DFT results

amorphous HfO2 with 6.7 F per nm², surface Hf atom (bonded to 5 O and F, and to C of the adsorbate; 3.3 Å below the adsorbate-free surface's top heavy atom) beside intact adsorbed AlMe3, coverage 0.84 per nm²
functional: r²SCAN+rVV10
remark: one small patch, and a learned potential made the glass; the surface is metastable, as it has a lower form
shortest Hf–O bond: 2.00 Å
Hf-O bond length (max): 2.61 Å
internuclear distance of the hafnium-fluorine bond: 2.11 Å
hafnium–carbon bond distance to the adsorbate: 2.61 Å